First-principles data

MgZrAuZn (space group No. 216) by HSE06 hybrid DFT -> compression modulus 106 GPa
VInAsF6 (space group No. 143) by GGA-PBEsol -> compression modulus 12 GPa
TaAuZn4 (space group No. 191) by SevenNet-0 (machine-learned potential) -> compression modulus 143 GPa
Al5PAs2Sb2 (space group R3m) by PET-MAD-S 1.6 (machine-learned potential) -> compression modulus 62 GPa
ScTaO4 (space group No. 14) by PET-OMAD-S (machine-learned potential) -> compression modulus 200 GPa
Ni3PtAu4 (space group R-3m) by EAM (force field) -> compression modulus 165 GPa
Nb2Ti2GeSi (space group No. 99) by GGA-PBEsol -> compression modulus 173 GPa
K2Au2SeS (space group No. 26) by PET-MAD-S 1.6 (machine-learned potential) -> compression modulus 12 GPa
ZrVWSi6 (space group No. 42) by GGA-PBEsol -> compression modulus 177 GPa
MoPt3Zn2 (space group No. 123) by HSE06 hybrid DFT -> compression modulus 216 GPa
MgGaAl (space group No. 74) by GGA-PBEsol -> compression modulus 60 GPa
NbTiWSi6 (space group P2) by GGA-PBEsol -> compression modulus 191 GPa